sapphire (Al2O3), La–Ge defect pair (LaAl–GeAl), charge -1, atom: Ge with 6 O at 2.04 to 2.32 Å, part of the defect / r²SCAN ΔSCF (remark: such values missed their lab check) / Ge 2p core-level binding energy shift relative to substitutional Ge on the Al site in charge state +1 -2.98 eV / initial-state component of the Ge 2p XPS chemical shift, referenced to germanium substituting for aluminum in the +1 charge state -2.84 eV / final-state contribution to the Ge 2p core-level shift relative to Ge on the Al site in charge state +1 -0.14 eV
thermal ALD of RuAl on Al/Ru-terminated RuAl(110) from Ru(EtCp)2, then Al(C2H5)3, doses: 10 Pa for 2 s then 100 Pa for 10 s, with 5 s purges / a mean-field microkinetic model on RPBE//rev-vdW-DF2 (worse than guessing on published processes) (remark: this model missed its lab check; the model has no sink for the precursor's carbon, so any that stays limits growth; no growth of RuAl; that may be false, as this functional puts deposition too far uphill) / net Al loading per cycle at T = 100 °C 0.00 atoms/nm² / net Ru loading per cycle at T = 100 °C 0.00 atoms/nm²